According to GLLB-SC, GeSiO4 [Imm2] has a theoretical Eg (direct) of 7.505 eV.
According to PW91, InGaAs2 [Cm, No. 8] (ordered Cm structure with 61% unlike-atom pairs) (remark: doubtful: it includes the strain energy of another functional's geometry) has a formation energy of -0.28 eV/atom.
According to GGA-PBE, TaMnRhAl [F-43m] (on the lattice of TaMnCoAl) has a longitudinal wave speed cL in a polycrystal of 6.509 km/s, a speed of sound (shear waves, polycrystal) of 3.507 km/s and a Debye temperature from elastic constants of 494.5 K.
At the GGA-PBE level, a sheet of tungsten disulphide (+4.8% in-plane biaxial strain) shows an IP of 5.34 eV.
At the GFN1-xTB (tight binding) level, gallium(III) phosphide [P63mc, No. 186] (using the InP cell parameters) shows an elastic stiffness constant C44 of 25.95 GPa, a Voigt-Reuss-Hill Poisson ratio ν_VRH of 0.132, a longitudinal wave speed cL in a polycrystal of 4.641 km/s, a speed of sound (shear waves, polycrystal) of 3.022 km/s and a Debye temperature from elastic constants of 330.1 K. As measured, unstrained GaP (F-43m) has a Poisson's ratio of 0.31 (single crystal), a longitudinal speed of sound of 6.33 km/s and a transverse speed of sound of 3.75 km/s. As measured, unstrained GaP (sphalerite, F-43m) has a Debye temperature of 446 K.
At the PET-OMat-S+D3(BJ) (machine-learned potential) level, InSbNi2O6 [R3, No. 146] (biaxially strained by -1% in the (0001) plane) shows a volume per atom of 11.2 Å3/atom.
At the SevenNet-l3i5 (machine-learned potential) level, Cs4F2ICl [P4/mnc, No. 128] shows a formation energy of -2.15 eV/atom.
According to GW (G₀W₀@PBE), CsInO2 [P63/mmc, No. 194] (at 8 gigapascals) has a theoretical VBM–CBM gap of 3.79 eV.